DFT results

Task: estimate the r2SCAN result for an O atom (neighbours Ga at 1.82 Å (which has 4 O), Zn at 1.93 Å (4 O), In at 2.11 Å (4 O); 2.73 Å from the defect) at an O vacancy (charge +1; the missing O was bonded to 1 In and 3 Zn; nearest metals In at 1.8 Å, Zn at 2.2 Å, Zn at 2.4 Å, Zn at 2.5 Å and Ga at 3.5 Å) in amorphous InGaZnO<sub>4</sub> quenched at 270 K/ps (remark: not checked against measurements; a learned potential made the glass; it may ionize in a larger cell; this form is never the stable one in HSE06).
Answer: ¹⁷O Fermi contact term -83.0 MHz, smallest-magnitude principal value of the ¹⁷O hyperfine tensor -73.0 MHz, intermediate-magnitude ¹⁷O A-tensor principal component -73.0 MHz and largest-magnitude ¹⁷O A-tensor principal component -102 MHz